DFT results

r2SCAN run on CuIrBa₂ [R3m], neutral Ir-site vacancy, 28-atom supercell finished: density of states within about 0.4 eV of the Fermi level = 0.657 states/eV per atom
PBEsol run on Cu3Au-type SnPt₃, Sb substituting for Sn, substitution level 1/8 finished: density of states within about 0.4 eV of the Fermi level = 0.345 states/eV per atom
HSE06 run on Sc4BiS2 [P21/m] finished: density of states within about 0.4 eV of the Fermi level = 0.401 states/eV per atom
N12 run on CrTiHf₂N₄ [I4̄m2], neutral Cr-site vacancy, 32-atom supercell (remark: doubtful) finished: density of states within about 0.4 eV of the Fermi level = 0.368 states/eV per atom, spin polarisation near the Fermi level = 10.88 %, net spin moment of the cell = 2.999 μB, largest spin moment on one atom = 2.478 μB
AM05 run on Co5Ag2Cu [P3m1], Cd substituting for Ag (next to 6 Ag and 6 Co), 25% Cd finished: density of states within about 0.4 eV of the Fermi level = 0.916 states/eV per atom, spin polarisation near the Fermi level = -59.83 %, net spin moment of the cell = 15.95 μB, largest spin moment on one atom = 1.669 μB
HSE06 run on Mo₂W₅ [R3̄m] finished: density of states within about 0.4 eV of the Fermi level = 0.363 states/eV per atom
PBEsol run on Sn₃ZrS₄Se₄ [C2/m], Br substituting for S (next to 2 Sn and 1 Zr), substitution level 1/8 finished: density of states within about 0.4 eV of the Fermi level = 0.208 states/eV per atom
PBEsol run on Ni4Cu4Zn [I4/mmm], Au substituting for Cu, 1 in 12 finished: density of states within about 0.4 eV of the Fermi level = 1.020 states/eV per atom
r2SCAN run on EuSeO3Cl [Pnma], neutral O vacancy (2-fold site), 24-atom cell finished: density of states within about 0.4 eV of the Fermi level = 0.313 states/eV per atom, spin polarisation near the Fermi level = 99.68 %, net spin moment of the cell = 26 μB, largest spin moment on one atom = 6.293 μB
r2SCAN+rVV10 run on CaV2O4 [Cmcm], Ni substituting for V, 1 in 12 finished: density of states within about 0.4 eV of the Fermi level = 0.332 states/eV per atom, spin polarisation near the Fermi level = 99.83 %, net spin moment of the cell = 23 μB, largest spin moment on one atom = 1.660 μB
PBEsol run on Sc2Rh6B [Fm-3m], neutral B interstitial, 36-atom cell finished: density of states within about 0.4 eV of the Fermi level = 0.655 states/eV per atom
WC run on AlB2-type TiB₂ finished: density of states within about 0.4 eV of the Fermi level = 0.139 states/eV per atom
MS-PBEl run on AgCuPt₃Ti [Pm] finished: density of states within about 0.4 eV of the Fermi level = 0.418 states/eV per atom
HISS run on AuPd₃Mg₄ [R3̄m], neutral Pd-site vacancy (site 2 of 2), 32-atom supercell finished: density of states within about 0.4 eV of the Fermi level = 0.290 states/eV per atom
rev-vdW-DF2 run on Zr₆HfSc [P6̄m2] finished: density of states within about 0.4 eV of the Fermi level = 1.004 states/eV per atom
r2SCAN-L run on WMoRhAl5 [P4/mmm], Cd substituting for Al (next to 6 Al, 2 Mo, 2 Rh and 2 W), 1 in 20 finished: density of states within about 0.4 eV of the Fermi level = 0.660 states/eV per atom
r2SCAN run on Mo₃Ta₅ [Pmm2], Nb substituting for Mo (next to 2 Mo and 6 Ta), substitution level 1/12 finished: density of states within about 0.4 eV of the Fermi level = 0.913 states/eV per atom
r2SCAN run on PdLi₂Sb [F4̄3m], neutral Li-site vacancy (next to 4 Li and 4 Pd), 32-atom supercell finished: density of states within about 0.4 eV of the Fermi level = 0.330 states/eV per atom
r2SCAN run on Sc₃Ge₂ [R3̄], neutral Sc-site vacancy (13-fold site), 30-atom supercell finished: density of states within about 0.4 eV of the Fermi level = 0.546 states/eV per atom
HSE06 run on Bi₂La₆AsTe₃ [P1̄], neutral Te-site vacancy (site 2 of 2), 36-atom supercell finished: density of states within about 0.4 eV of the Fermi level = 0.385 states/eV per atom
PBEsol run on Ag₅Pt₄ [I4/mmm], neutral antisite Pt on the Ag sublattice (next to 6 Ag and 6 Pt), 27-atom supercell finished: density of states within about 0.4 eV of the Fermi level = 0.773 states/eV per atom
LDA run on SnSi₄C [Cm] finished: density of states within about 0.4 eV of the Fermi level = 0.132 states/eV per atom
HISS run on AuPdTi₂Zr₂ [I4̄m2] finished: density of states within about 0.4 eV of the Fermi level = 0.474 states/eV per atom, energy of mixing from Zr4PdAu and Ti4PdAu in the P4/mmm structure = 47.53 meV/atom
HSE03 run on RuZnSn4 [I4/mcm] (remark: doubtful) finished: density of states within about 0.4 eV of the Fermi level = 0.239 states/eV per atom